Computed values

Task: estimate the r2SCAN meta-GGA result for Ge2 La1 Pd4 Y1 (P-6m2).
Answer: K_0 104 GPa

Task: estimate the r2SCAN meta-GGA result for F7 Hf1 Pu1 (P2_1).
Answer: cell volume per atom 16.7 Å³ per atom

Task: estimate the r2SCAN meta-GGA result for Mg3 O6 W1 (Pa-3).
Answer: mean Mg Bader volume 5.0 Å^3, mean W Bader volume 8.7 Å^3 and mean O Bader volume 15.4 Å^3

Task: estimate the r2SCAN+rVV10 result for I6 In1 Tl2 Y1 (R3).
Answer: mean Tl Bader volume 35.0 Å^3, mean Y Bader volume 16.0 Å^3, mean In Bader volume 31.4 Å^3 and mean I Bader volume 52.4 Å^3

Q: What does r2SCAN meta-GGA give for Sc3HfZr (C2/m)?
A: The orbital-resolved DOS at E_F for Sc 3d (eV⁻¹ per Sc atom) is 1.16, the orbital-resolved DOS at E_F for Hf 5d (eV⁻¹ per Hf atom) is 1.09 and the orbital-resolved DOS at E_F for Zr 4d (eV⁻¹ per Zr atom) is 1.07.

Q: What does r2SCAN meta-GGA give for Cu1 Mg1 P1 (F-43m)?
A: The conduction-band effective mass is 0.46 m0.

Task: estimate the r2SCAN+rVV10 shifted to the HSE06 gap result for Ag2 Ba1 Ge1 S1 Te3 (P1).
Answer: static index of refraction (electronic only) 2.94, high-frequency relative permittivity 8.63, optical constant n at 589 nm 3.45, birefringence in the long-wavelength limit 0.224, Δn(589 nm) 0.540 and direct optical absorption onset E_onset at 1 μm⁻¹ 0.67 eV

Task: estimate the r2SCAN meta-GGA result for Sb2 Ta3 V3 (R32).
Answer: DOS at the Fermi level 0.39 per eV per atom